First-principles data

[DFT (PBEsol)] C7 Ge1 Si8 [Pm]: V/N = 11.4 Å³ per atom
[r2SCAN meta-GGA] purple plague (AuAl2) [Fm-3m], +0.5% uniaxial strain along [111] (remark: without LO-TO splitting): top zone-centre optical mode = 263 1/cm
[DFT (PBEsol)] MoTe2, sheet: calculated band gap = 0.00 eV
[DFT (PBEsol)] C2 Lu4 Se1 Te1 [R3m], at the lattice parameters of In4C2TeSe: average nearest-neighbor distance = 2.335 Å, d_avg (Lu site to first-shell neighbours) = 2.276 Å
[DFT (PBE)] In2 N1 P1 [R3m], (0001)-plane biaxial strain: +2%, cell clamped out of plane: calculated band gap = 0.00 eV
[DFT (PBEsol)] Ge1 N2 Zn1 [R-3m]: bulk modulus K = 216 GPa
[DFT (PBE)] Ca2Si [P63/mmc]: electronic DOS in a window of about ±0.2 eV centered on the Fermi energy = 0.095 states/eV per atom
[DFT-LDA] α-ZrSi: electronic DOS in a window of about ±0.2 eV centered on the Fermi energy = 0.255 states/eV per atom, GH = 103.3 GPa, VRH Young's modulus = 254.7 GPa, Hill-averaged Poisson ratio = 0.232, polycrystalline longitudinal elastic wave velocity vl = 7.114 km s⁻¹, polycrystalline transverse sound velocity = 4.201 km s⁻¹
[MACE-MPA-0 (machine-learned potential)] Ni3 O6 S1 [R3], (0001)-plane biaxial strain: +0.75% (remark: not the ground state): strain energy per atom = 1.434 meV atom⁻¹, mean biaxial stress (tension positive) = 3.260 GPa
[DFT (PBE)] 24R-SiC: a-axis length = 3.095 Å, c-axis length = 60.73 Å, density = 3.171 g/cc, average nearest-neighbor distance = 1.895 Å, minimum Si–neighbor distance d_min = 1.894 Å; vs measured: a = 3.073, c = 67.86 Å (27R); SiC (hexagonal, P63mc): density = 3.2 g/cm³ (300 K)
[rev-vdW-DF2] MoZrSe4, sheet, on the lattice of MoReSe4: WF = 5.51 eV
[r2SCAN meta-GGA] ordered Cd0.5Zn0.5O [R3m], (10-10)-plane biaxial strain: +1.5%: calculated band gap = 0.32 eV